First-principles data

HISS predicts that a vacancy of Zn next to interstitial H in wurtzite ZnO in P63mc (net spin 2 μB at charge +1 and 1 μB at charge 0) (remark: such values missed their lab check) has a Franck–Condon shift dFC in charge state +1, from the geometry of charge state 0 of 0.96 eV, a SHR in charge state +1, from the geometry of charge state 0 of 33, an effective vibrational energy ħΩ of the charge +1 state along the +1/0 configuration coordinate of 25 meV, a Franck–Condon shift dFC in charge state 0, from the geometry of charge state +1 of 1.12 eV, a SHR in charge state 0, from the geometry of charge state +1 of 35 and an effective vibrational energy ħΩ of the charge 0 state along the +1/0 configuration coordinate of 28 meV.
DD-RSH-CAM predicts that substitutional S (SSi) in silicon (remark: unreliable, as a larger cell changes the relaxation energy greatly) has a Franck-Condon shift dFC for capture of an electron by a center of charge +2 of 0.08 eV.